Calculated properties

| Compound | System | Method | Remark | (+1/0) charge transition level above the VBM of orthorhombic Hf0.5Zr0.5O2 [eV] | (0/-1) charge transition level above the VBM of orthorhombic Hf0.5Zr0.5O2 [eV] | (-1/-2) charge transition level above the VBM of orthorhombic Hf0.5Zr0.5O2 [eV] |
|---|---|---|---|---|---|---|
| O vacancy near the interface of orthorhombic Hf0.5Zr0.5O2(100) on amorphous SiO2 | 3.0 Å into orthorhombic Hf0.5Zr0.5O2 from interface 1, site bonded to 2 Hf + 2 Zr | r2SCAN | one site in one model; the same calculation in HSE06 missed its lab check | 3.41 | 4.24 | 4.32 |